A surface Ta atom (bonded to 10 Ta, and to Cl and Hf of the adsorbate; 0.1 Å above the adsorbate-free surface's top heavy atom) beside the adsorbed product of the step HfCl4 → HfCl3* + Cl* on clean Ta(110) surface (adsorbed at a surface density of 0.81 × 10¹⁴ per cm²) was studied in r²SCAN+rVV10 (remark: the product may have lower forms), where its shortest Ta–Ta bond length equals 2.80 angstrom, its maximum Ta–Ta bond length equals 3.30 angstrom, its Ta–Cl(ads) bond length equals 2.75 angstrom and its Ta–Hf(ads) bond length equals 3.03 angstrom.